{"formula": "Ru₃Al₂B₂", "sg": "Cmmm, orthorhombic", "xc": "DFT (r2SCAN)", "single-axis rms displacement u_rms (Ru, 298 K) [angstrom]": 0.062, "single-axis rms displacement u_rms (Al, 298 K) [angstrom]": 0.065, "single-axis rms displacement u_rms (B, 298 K) [angstrom]": 0.072}
{"formula": "SrGeIrO₆", "sg": "P-31c, trigonal", "xc": "DFT (r2SCAN)", "single-axis rms displacement u_rms (Sr, 298 K) [angstrom]": 0.087, "single-axis rms displacement u_rms (Ge, 298 K) [angstrom]": 0.070, "single-axis rms displacement u_rms (Ir, 298 K) [angstrom]": 0.065, "single-axis rms displacement u_rms (O, 298 K) [angstrom]": 0.086}
{"formula": "Sr2FeF6", "sg": "P21/c", "xc": "r2SCAN+U", "single-axis rms displacement u_rms (Sr, 298 K) [angstrom]": 0.103, "single-axis rms displacement u_rms (Fe, 298 K) [angstrom]": 0.100, "single-axis rms displacement u_rms (F, 298 K) [angstrom]": 0.121}
{"formula": "Na₂Cu₂ZrS₄", "sg": "C2/m, monoclinic", "xc": "DFT (r2SCAN)", "single-axis rms displacement u_rms (Na, 298 K) [angstrom]": 0.154, "single-axis rms displacement u_rms (Cu, 298 K) [angstrom]": 0.120, "single-axis rms displacement u_rms (Zr, 298 K) [angstrom]": 0.092, "single-axis rms displacement u_rms (S, 298 K) [angstrom]": 0.095}
{"formula": "Zr₅AgSn₃", "sg": "P6₃/mcm, hexagonal", "xc": "DFT (r2SCAN)", "single-axis rms displacement u_rms (Zr, 298 K) [angstrom]": 0.089, "single-axis rms displacement u_rms (Ag, 298 K) [angstrom]": 0.132, "single-axis rms displacement u_rms (Sn, 298 K) [angstrom]": 0.085}
{"formula": "wurtz-stannite Cu₂MgSiS₄", "xc": "DFT (r2SCAN)", "single-axis rms displacement u_rms (Cu, 298 K) [angstrom]": 0.121, "single-axis rms displacement u_rms (Mg, 298 K) [angstrom]": 0.112, "single-axis rms displacement u_rms (Si, 298 K) [angstrom]": 0.085, "single-axis rms displacement u_rms (S, 298 K) [angstrom]": 0.094}
{"formula": "Bi₆WO₁₂", "sg": "R-3, rhombohedral", "xc": "r2SCAN+rVV10", "single-axis rms displacement u_rms (Bi, 298 K) [angstrom]": 0.083, "single-axis rms displacement u_rms (W, 298 K) [angstrom]": 0.072, "single-axis rms displacement u_rms (O, 298 K) [angstrom]": 0.109}
{"formula": "BaCr2S4", "sg": "Pmmn", "xc": "DFT (r2SCAN)", "single-axis rms displacement u_rms (Ba, 298 K) [angstrom]": 0.103, "single-axis rms displacement u_rms (Cr, 298 K) [angstrom]": 0.078, "single-axis rms displacement u_rms (S, 298 K) [angstrom]": 0.087}
{"formula": "alpha-ZnP₂O₆", "xc": "DFT (r2SCAN)", "single-axis rms displacement u_rms (Zn, 298 K) [angstrom]": 0.085, "single-axis rms displacement u_rms (P, 298 K) [angstrom]": 0.071, "single-axis rms displacement u_rms (O, 298 K) [angstrom]": 0.094}
{"formula": "Sr₆TeSe₅", "sg": "C2/m, monoclinic", "xc": "r2SCAN+rVV10", "single-axis rms displacement u_rms (Sr, 298 K) [angstrom]": 0.100, "single-axis rms displacement u_rms (Te, 298 K) [angstrom]": 0.096, "single-axis rms displacement u_rms (Se, 298 K) [angstrom]": 0.099}
{"formula": "Dy₄B₆O₁₅", "sg": "C2/c, monoclinic", "xc": "DFT (r2SCAN)", "single-axis rms displacement u_rms (Dy, 298 K) [angstrom]": 0.063, "single-axis rms displacement u_rms (B, 298 K) [angstrom]": 0.063, "single-axis rms displacement u_rms (O, 298 K) [angstrom]": 0.071}
{"formula": "LuSn₂", "sg": "Cmcm, orthorhombic", "xc": "DFT (r2SCAN)", "single-axis rms displacement u_rms (Lu, 298 K) [angstrom]": 0.087, "single-axis rms displacement u_rms (Sn, 298 K) [angstrom]": 0.095}